Relaxed structures from a DFT study of S on C's site at the C core of the Lomer edge dislocation in SiC (F-43m)

They can include metastable forms and reference structures, such as a clean host or a free molecule. Learned potentials proposed many of the starting structures, and made any amorphous part.

The defect in the dipole's cell (C279SSi280), relaxed in r2SCAN:
560
Lattice="15.3561 -15.482 -1.5404 15.3562 15.482 1.5401 0 0 12.3218" pbc="T T T"
Si 15.328 -13.816 0.001
C 16.975 -12.72 0.001
C 13.927 -12.647 0.003
Si 15.753 -9.395 0
Si 18.832 -9.441 0
Si 12.744 -9.315 0
Si 9.731 -9.202 0.002
C 20.433 -8.353 0
C 14.28 -8.263 0
C 17.316 -8.302 0
C 8.187 -8.198 0
C 11.272 -8.209 0
Si 6.647 -5.16 0
Si 9.725 -5.16 0
Si 12.734 -5.07 0
Si 15.731 -4.988 0
Si 18.819 -4.95 0
Si 21.967 -4.882 0
Si 25.129 -4.899 0
C 8.187 -4.178 0
C 5.178 -4.059 0
C 11.196 -4.059 0
C 14.162 -3.906 0
C 17.212 -3.859 0
C 20.335 -3.793 0
C 26.749 -3.834 0
C 23.545 -3.693 0
Si 7.037 -1.039 0
Si 9.335 -1.04 0
Si 4.179 -0.676 0
Si 12.19 -0.676 0
Si 25.943 -0.741 0
Si 1.134 -0.583 0.001
Si 15.234 -0.582 0
Si 18.314 -0.516 0
Si 28.75 -0.541 0
Si 21.426 -0.397 0
C 15.072 -14.899 1.542
Si 14.088 -11.563 1.544
Si 17.13 -11.629 1.542
C 18.763 -10.558 1.541
C 15.671 -10.485 1.542
C 12.69 -10.367 1.544
Si 8.186 -7.181 1.54
Si 11.274 -7.184 1.54
Si 14.29 -7.193 1.54
Si 17.327 -7.191 1.541
Si 20.437 -7.203 1.54
Si 23.544 -7.208 1.542
C 6.64 -6.177 1.54
C 9.734 -6.178 1.54
C 12.778 -6.118 1.54
C 15.788 -6.081 1.54
C 18.866 -6.074 1.541
C 21.987 -6.037 1.54
Si 8.187 -3.174 1.54
Si 5.25 -3.015 1.541
Si 11.123 -3.016 1.54
Si 14.036 -2.821 1.54
Si 17.088 -2.759 1.542
Si 20.242 -2.672 1.541
Si 26.863 -2.681 1.522
Si 23.55 -2.544 1.549
C 6.772 -2.049 1.54
C 9.602 -2.05 1.54
C 3.932 -1.757 1.541
C 12.442 -1.758 1.54
C 15.458 -1.669 1.54
C 18.547 -1.609 1.541
C 21.748 -1.471 1.536
Si 6.237 1.436 1.541
Si 10.136 1.436 1.541
Si 3.053 1.601 1.54
Si 13.319 1.599 1.541
Si 16.402 1.665 1.542
Si 19.411 1.764 1.545
Si 27.679 1.761 1.548
C 8.188 2.408 1.541
C 4.783 2.657 1.541
C 11.591 2.655 1.54
C 14.755 2.758 1.54
C 17.802 2.834 1.542
C 20.676 3.063 1.549
C 23.534 3.323 1.544
Si 6.624 5.946 1.541
Si 9.752 5.945 1.541
Si 12.9 6.039 1.541
Si 15.978 6.086 1.541
Si 18.986 6.167 1.541
Si 21.998 6.279 1.541
C 8.187 7.109 1.54
C 11.298 7.126 1.54
C 14.416 7.175 1.54
C 17.451 7.218 1.541
C 20.458 7.274 1.54
Si 18.994 10.411 1.54
Si 12.91 10.513 1.54
Si 15.997 10.493 1.541
C 14.516 11.622 1.541
C 17.567 11.575 1.54
C 28.546 -1.613 1.556
C 25.303 -1.528 1.584
Si 22.215 2.114 1.587
C 26.411 3.061 1.552
Si 24.867 2.18 1.736
Si 15.321 -13.817 3.081
C 16.973 -12.721 3.082
C 13.921 -12.648 3.082
Si 15.754 -9.393 3.082
Si 18.832 -9.44 3.081
Si 12.746 -9.311 3.084
Si 9.731 -9.2 3.084
C 20.434 -8.352 3.081
C 14.282 -8.26 3.082
C 17.317 -8.302 3.081
C 8.187 -8.195 3.081
C 11.273 -8.206 3.081
Si 6.647 -5.16 3.08
Si 9.725 -5.16 3.08
Si 12.735 -5.07 3.081
Si 15.732 -4.987 3.081
Si 18.82 -4.949 3.081
Si 21.97 -4.887 3.081
Si 25.126 -4.89 3.08
C 8.187 -4.178 3.08
C 5.178 -4.059 3.081
C 11.196 -4.059 3.08
C 14.163 -3.905 3.081
C 17.213 -3.859 3.081
C 20.338 -3.791 3.081
C 26.758 -3.806 3.081
C 23.542 -3.703 3.082
Si 7.037 -1.039 3.081
Si 9.336 -1.04 3.081
Si 4.177 -0.676 3.081
Si 12.194 -0.676 3.081
Si 1.125 -0.583 3.08
Si 15.245 -0.582 3.081
Si 18.346 -0.515 3.081
Si 28.748 -0.524 3.085
Si 21.539 -0.371 3.083
Si 25.545 -0.394 3.087
C 5.898 0.377 3.081
C 10.475 0.376 3.081
C 2.801 0.518 3.081
C 13.573 0.516 3.08
C 16.659 0.578 3.08
C 19.754 0.678 3.08
C 27.335 0.673 3.079
C 22.72 1.07 3.085
C 24.359 1.054 3.116
Si 8.188 3.578 3.081
Si 4.91 3.763 3.081
Si 11.465 3.762 3.081
Si 14.601 3.852 3.081
Si 17.646 3.921 3.083
Si 20.592 4.111 3.091
Si 26.498 4.119 3.102
Si 23.537 4.306 3.098
C 6.597 4.783 3.081
C 9.777 4.782 3.081
C 12.968 4.92 3.081
C 16.062 4.993 3.081
C 19.044 5.113 3.084
C 22.006 5.273 3.083
C 25.076 5.27 3.082
Si 11.296 8.277 3.081
Si 14.406 8.287 3.083
Si 17.44 8.288 3.081
Si 20.455 8.298 3.081
C 9.739 9.438 3.083
C 12.868 9.397 3.084
C 15.943 9.399 3.081
C 18.952 9.364 3.081
Si 14.646 12.722 3.087
Si 17.692 12.662 3.079
C 16.272 13.814 3.079
C 15.069 -14.903 4.621
Si 14.082 -11.562 4.621
Si 17.129 -11.629 4.621
C 18.763 -10.558 4.621
C 15.669 -10.485 4.621
C 12.683 -10.37 4.621
Si 8.186 -7.179 4.621
Si 11.275 -7.183 4.621
Si 14.291 -7.191 4.621
Si 17.328 -7.19 4.621
Si 20.437 -7.203 4.622
Si 23.545 -7.208 4.621
C 6.639 -6.176 4.621
C 9.734 -6.177 4.621
C 12.779 -6.117 4.621
C 15.79 -6.079 4.621
C 18.868 -6.073 4.621
C 21.987 -6.037 4.622
Si 8.186 -3.174 4.621
Si 5.249 -3.015 4.621
Si 11.124 -3.016 4.621
Si 14.039 -2.82 4.621
Si 17.094 -2.757 4.621
Si 20.253 -2.667 4.621
Si 26.84 -2.677 4.619
Si 23.549 -2.542 4.616
C 6.771 -2.049 4.621
C 9.602 -2.05 4.621
C 3.929 -1.758 4.621
C 12.444 -1.758 4.621
C 15.463 -1.669 4.621
C 18.558 -1.609 4.621
C 28.526 -1.614 4.624
C 21.77 -1.479 4.62
C 25.319 -1.488 4.624
Si 6.236 1.436 4.621
Si 10.138 1.436 4.621
Si 3.051 1.6 4.621
Si 13.323 1.598 4.621
Si 16.411 1.663 4.621
Si 19.43 1.76 4.623
Si 27.662 1.758 4.623
Si 22.249 2.088 4.63
C 8.188 2.408 4.621
C 4.782 2.657 4.621
C 11.593 2.654 4.621
C 14.76 2.757 4.621
C 17.812 2.831 4.621
C 20.698 3.05 4.623
C 26.391 3.048 4.624
C 23.544 3.321 4.625
Si 6.624 5.945 4.621
Si 9.752 5.944 4.621
Si 12.901 6.038 4.621
Si 15.979 6.085 4.622
Si 18.986 6.168 4.623
Si 21.997 6.283 4.624
C 8.187 7.108 4.622
C 11.298 7.126 4.621
C 14.417 7.174 4.622
C 17.45 7.219 4.622
C 20.457 7.276 4.622
Si 18.994 10.412 4.621
Si 12.914 10.522 4.623
Si 15.997 10.491 4.621
C 14.517 11.616 4.623
C 17.566 11.576 4.62
Si 24.838 2.086 4.652
Si 15.321 -13.817 6.161
C 16.973 -12.721 6.16
C 13.921 -12.648 6.159
Si 15.754 -9.393 6.16
Si 18.832 -9.441 6.161
Si 12.746 -9.311 6.157
Si 9.731 -9.2 6.158
C 20.433 -8.353 6.161
C 14.281 -8.26 6.16
C 17.317 -8.302 6.161
C 8.187 -8.195 6.161
C 11.273 -8.206 6.161
Si 6.647 -5.16 6.162
Si 9.726 -5.16 6.162
Si 12.735 -5.07 6.161
Si 15.733 -4.986 6.161
Si 18.822 -4.948 6.161
Si 21.968 -4.883 6.161
Si 25.125 -4.888 6.161
C 8.187 -4.178 6.162
C 5.177 -4.059 6.162
C 11.196 -4.059 6.161
C 14.164 -3.905 6.161
C 17.215 -3.858 6.161
C 20.34 -3.79 6.161
C 26.749 -3.799 6.161
C 23.545 -3.694 6.161
Si 7.036 -1.039 6.161
Si 9.336 -1.04 6.161
Si 4.176 -0.676 6.161
Si 12.195 -0.676 6.161
Si 1.125 -0.583 6.161
Si 15.247 -0.582 6.161
Si 18.351 -0.515 6.161
Si 28.733 -0.522 6.161
Si 21.546 -0.372 6.161
Si 25.551 -0.382 6.161
C 5.897 0.377 6.161
C 10.476 0.376 6.161
C 2.799 0.517 6.161
C 13.574 0.515 6.161
C 16.662 0.577 6.161
C 19.758 0.676 6.161
C 27.33 0.676 6.161
C 22.724 1.064 6.161
C 24.364 1.056 6.161
Si 8.188 3.577 6.161
Si 4.91 3.762 6.161
Si 11.466 3.761 6.161
Si 14.604 3.851 6.161
Si 17.651 3.919 6.161
Si 20.602 4.104 6.161
Si 26.488 4.105 6.161
Si 23.543 4.296 6.161
C 6.596 4.782 6.161
C 9.777 4.781 6.161
C 12.97 4.919 6.161
C 16.065 4.991 6.161
C 19.05 5.109 6.161
C 22.011 5.271 6.161
C 25.077 5.27 6.161
Si 11.297 8.276 6.163
Si 14.405 8.287 6.162
Si 17.439 8.289 6.162
Si 20.454 8.3 6.161
C 9.742 9.441 6.162
C 12.866 9.399 6.163
C 15.942 9.399 6.162
C 18.951 9.365 6.161
Si 14.635 12.722 6.159
Si 17.689 12.662 6.161
C 16.266 13.813 6.161
C 15.072 -14.899 7.7
Si 14.088 -11.563 7.698
Si 17.13 -11.63 7.701
C 18.763 -10.558 7.701
C 15.67 -10.485 7.7
C 12.69 -10.367 7.698
Si 8.187 -7.18 7.701
Si 11.274 -7.184 7.701
Si 14.29 -7.193 7.701
Si 17.328 -7.191 7.701
Si 20.437 -7.204 7.701
Si 23.545 -7.208 7.701
C 6.64 -6.177 7.702
C 9.734 -6.178 7.702
C 12.778 -6.118 7.702
C 15.789 -6.08 7.701
C 18.867 -6.074 7.701
C 21.986 -6.038 7.7
Si 8.186 -3.174 7.702
Si 5.249 -3.015 7.702
Si 11.123 -3.016 7.701
Si 14.039 -2.82 7.701
Si 17.094 -2.757 7.702
Si 20.253 -2.668 7.701
Si 26.839 -2.677 7.702
Si 23.549 -2.542 7.706
C 6.771 -2.049 7.701
C 9.602 -2.05 7.701
C 3.929 -1.758 7.702
C 12.444 -1.758 7.701
C 15.463 -1.669 7.701
C 18.558 -1.609 7.702
C 28.526 -1.614 7.699
C 21.77 -1.479 7.703
C 25.319 -1.488 7.698
Si 6.236 1.436 7.701
Si 10.138 1.435 7.701
Si 3.05 1.599 7.701
Si 13.323 1.598 7.701
Si 16.411 1.663 7.701
Si 19.43 1.76 7.699
Si 27.662 1.758 7.699
Si 22.249 2.088 7.692
Si 24.838 2.086 7.671
C 8.187 2.408 7.701
C 4.782 2.656 7.701
C 11.593 2.654 7.701
C 14.76 2.757 7.701
C 17.812 2.831 7.701
C 20.698 3.049 7.699
C 26.391 3.047 7.698
C 23.544 3.32 7.698
Si 6.624 5.945 7.701
Si 9.752 5.944 7.701
Si 12.901 6.037 7.701
Si 15.979 6.085 7.7
Si 18.986 6.168 7.699
Si 21.997 6.283 7.698
C 8.187 7.108 7.701
C 11.298 7.124 7.701
C 14.417 7.173 7.701
C 17.451 7.218 7.7
C 20.457 7.276 7.701
Si 18.993 10.412 7.702
Si 12.909 10.525 7.701
Si 15.996 10.493 7.701
C 14.515 11.621 7.702
C 17.565 11.576 7.702
Si 15.328 -13.816 9.241
C 16.975 -12.72 9.241
C 13.927 -12.647 9.239
Si 15.753 -9.395 9.241
Si 18.832 -9.441 9.241
Si 12.744 -9.315 9.241
Si 9.731 -9.202 9.24
C 20.433 -8.352 9.241
C 14.28 -8.263 9.242
C 17.316 -8.302 9.241
C 8.187 -8.198 9.242
C 11.272 -8.209 9.242
Si 6.647 -5.16 9.242
Si 9.725 -5.16 9.242
Si 12.735 -5.07 9.241
Si 15.731 -4.988 9.241
Si 18.82 -4.949 9.241
Si 21.97 -4.887 9.241
Si 25.125 -4.89 9.242
C 8.187 -4.178 9.242
C 5.178 -4.059 9.242
C 11.196 -4.059 9.242
C 14.163 -3.906 9.241
C 17.213 -3.859 9.241
C 20.338 -3.791 9.241
C 26.758 -3.807 9.241
C 23.541 -3.703 9.24
Si 7.037 -1.039 9.242
Si 9.336 -1.04 9.242
Si 4.177 -0.676 9.242
Si 12.194 -0.676 9.241
Si 1.125 -0.583 9.242
Si 15.245 -0.582 9.241
Si 18.346 -0.515 9.241
Si 28.748 -0.525 9.237
Si 21.539 -0.371 9.239
Si 25.545 -0.394 9.235
C 5.898 0.378 9.242
C 10.475 0.376 9.242
C 2.801 0.518 9.242
C 13.573 0.516 9.242
C 16.659 0.578 9.242
C 19.754 0.678 9.242
C 27.335 0.673 9.243
C 22.72 1.07 9.237
C 24.359 1.054 9.206
Si 8.188 3.578 9.241
Si 4.91 3.762 9.242
Si 11.465 3.761 9.241
Si 14.602 3.851 9.241
Si 17.646 3.921 9.239
Si 20.592 4.111 9.231
Si 26.498 4.119 9.22
Si 23.537 4.306 9.224
C 6.597 4.783 9.242
C 9.777 4.781 9.241
C 12.968 4.919 9.241
C 16.062 4.992 9.241
C 19.044 5.113 9.238
C 22.006 5.273 9.239
C 25.076 5.27 9.24
Si 11.296 8.276 9.24
Si 14.405 8.286 9.241
Si 17.44 8.288 9.241
Si 20.455 8.298 9.242
C 9.742 9.441 9.241
C 12.866 9.399 9.239
C 15.943 9.398 9.241
C 18.952 9.364 9.242
Si 14.635 12.722 9.244
Si 17.688 12.662 9.242
C 16.266 13.813 9.242
Si 24.867 2.181 10.586
C 25.304 -1.529 10.738
Si 22.215 2.114 10.736
C 15.082 -14.898 10.782
Si 14.084 -11.566 10.782
Si 17.13 -11.63 10.782
C 18.763 -10.558 10.782
C 15.669 -10.487 10.782
C 12.682 -10.376 10.782
Si 8.186 -7.181 10.782
Si 11.274 -7.184 10.782
Si 14.29 -7.194 10.782
Si 17.327 -7.191 10.782
Si 20.437 -7.203 10.782
Si 23.544 -7.208 10.78
C 6.64 -6.178 10.782
C 9.734 -6.178 10.782
C 12.778 -6.118 10.782
C 15.788 -6.081 10.782
C 18.866 -6.074 10.781
C 21.987 -6.037 10.783
Si 8.186 -3.174 10.782
Si 5.25 -3.015 10.782
Si 11.123 -3.016 10.782
Si 14.036 -2.82 10.782
Si 17.088 -2.759 10.78
Si 20.243 -2.672 10.782
Si 26.863 -2.682 10.8
Si 23.549 -2.545 10.774
C 6.772 -2.049 10.782
C 9.602 -2.05 10.782
C 3.932 -1.757 10.781
C 12.442 -1.758 10.782
C 15.458 -1.669 10.782
C 18.547 -1.609 10.781
C 28.546 -1.614 10.766
C 21.748 -1.471 10.786
Si 6.237 1.436 10.782
Si 10.136 1.436 10.782
Si 3.053 1.6 10.782
Si 13.319 1.599 10.781
Si 16.402 1.665 10.78
Si 19.411 1.764 10.776
Si 27.679 1.761 10.774
C 8.187 2.408 10.782
C 4.783 2.657 10.782
C 11.591 2.655 10.782
C 14.755 2.758 10.782
C 17.802 2.834 10.78
C 20.676 3.062 10.773
C 26.412 3.061 10.77
C 23.534 3.323 10.779
Si 6.624 5.945 10.782
Si 9.752 5.944 10.781
Si 12.9 6.038 10.781
Si 15.978 6.085 10.781
Si 18.986 6.167 10.781
Si 21.998 6.279 10.781
C 8.187 7.108 10.781
C 11.298 7.126 10.781
C 14.417 7.173 10.781
C 17.451 7.218 10.782
C 20.458 7.274 10.782
Si 18.994 10.412 10.782
Si 12.914 10.522 10.779
Si 15.997 10.491 10.781
C 14.517 11.616 10.78
C 17.566 11.576 10.782
C 5.9 0.378 12.322
C 10.474 0.377 12.322
C 2.805 0.519 12.322
C 13.567 0.516 12.322
C 16.644 0.58 12.322
C 19.708 0.682 12.321
C 27.368 0.697 12.322
S 24.313 0.916 12.322
C 22.498 1.116 12.322
Si 8.188 3.578 12.322
Si 4.91 3.763 12.322
Si 11.464 3.762 12.322
Si 14.6 3.852 12.322
Si 17.645 3.922 12.322
Si 20.595 4.108 12.322
Si 26.487 4.108 12.322
Si 23.546 4.298 12.322
C 6.597 4.783 12.322
C 9.777 4.782 12.322
C 12.968 4.92 12.322
C 16.062 4.993 12.322
C 19.046 5.111 12.322
C 22.012 5.264 12.322
C 25.076 5.266 12.322
Si 11.296 8.277 12.322
Si 14.406 8.287 12.32
Si 17.44 8.288 12.322
Si 20.455 8.298 12.322
C 9.739 9.438 12.32
C 12.868 9.397 12.319
C 15.943 9.399 12.322
C 18.952 9.364 12.322
Si 14.646 12.722 12.315
Si 17.692 12.662 12.324
C 16.272 13.814 12.324
